crystal; symmetry; method; remark; result
cubic Rb2NaZnF6; #225; DFT-PBEsol; without LO-TO splitting; highest phonon wavenumber at q = 0 (without LO–TO splitting) 442 cm⁻¹
monoclinic ordered CrAl0.5Ga0.5S3; #8; DD-r²SCANH; -; computed band gap Eg 2.12 eV